Simulation summary

We ran r2SCAN+rVV10 on a surface Ga atom (bonded to 3 As, and to O of the adsorbate; 0.5 Å below the adsorbate-free surface's top heavy atom) beside intact adsorbed O3 on pristine In0.5Ga0.5As (110) facet (at a coverage of 0.69/nm²) (remark: the alloy is an ordered stand-in; at best metastable, as a reacted form is lower) and found that its length of the shortest gallium–arsenic bond is 2.47 Å, its d_max(Ga–As) is 2.49 Å and its Ga–O(ads) bond length is 1.91 Å.